Computed values

[r2SCAN with a full core hole] amorphous InGaZnO4, O atom (neighbours Ga at 1.82 Å (which has 4 O), Zn at 1.95 Å (4 O), Zn at 1.98 Å (4 O), In at 2.48 Å (5 O)), defect-free, quenched sample 4, 1 eV broadening, energy scale calibrated to ZnO's measured peak (remark: not checked against measurements; a learned potential made the glass): O K-edge absorption cross section at the 1st of 4 peaks = 1.03 Mb, O K-edge XAS peak cross-section (peak 2 of 4) = 0.79 Mb, oxygen K-edge X-ray absorption cross section at peak 3 of 4 = 0.60 Mb, absolute height of the 4th of 4 oxygen K-edge XAS peaks = 0.32 Mb